First-principles data

compound	space group	method	net spin moment [μB per atom]
orthorhombic Ba<sub>2</sub>Fe<sub>4</sub>P<sub>3</sub>Br<sub>3</sub>	Amm2, orthorhombic	GGA-PBE	0.88